Calculated properties

FeGaRh2O6 (No. 59) was studied in r²SCAN+U, where its magnetization M equals 0.00 μB/atom.
MgBeSe2 (Pna21) (temperature: 300) was studied in r²SCAN+rVV10, where its c-axis phonon thermal conductivity κph at T = 300 K (Boltzmann transport equation, r²SCAN meta-GGA) equals 14.56 W/mK and its κL enhancement of the isotopically pure crystal over natural abundance at 300 K in r2SCAN with van der Waals interactions equals 8.6 %.
YAlO (No. 129) was studied in r²SCAN, for the best-conducting or the mean polarisation, where its lowest plasmon energy (best-conducting or mean polarization) equals 4.86 eV.
Within r²SCAN, Eu2AgInAs2H2 (No. 115) is found to have a volume per atom of 19.0 A^3/atom.